With DD-r2SCAN, we obtain for a vanadium-on-Ga substitution in monoclinic Ga2O3 (Ga site type: 6 × O at mean 2.00 Å, spin polarization 1 μB at q = +1 and 2 μB at q = 0) (remark: the host also self-traps holes; such barriers missed their lab check, and real ones can be far lower) a classical h⁺ capture barrier (CCD curve crossing, q_initial = 0) of 0.69 eV and a hole capture barrier from Marcus theory (initial charge state 0) of 0.61 eV.